First-principles data

Crystal	System	Method	Remark	Undoped-host energy of the Γ–Z conduction valley 0.33 of the way from Γ toward Z, measured from the CBM [eV]	Shift on doping of the conduction valley located 0.33 of the way from Γ to Z relative to the conduction band minimum [eV]
P-4m2 phase of Si3Ge in which lead substitutes for 4.17% of the silicon atoms (1.5×10²¹ dopants per cm³)	chemically ordered alloy, supercell of neutral dopants, mm2 dopant site with 2 Si and 2 Ge nearest neighbors, lattice constants from undoped r2SCAN, SOC not included	HSE06 on r2SCAN geometries	not checked against measurements; another form is close in energy, and other methods may prefer it	0.180	-0.017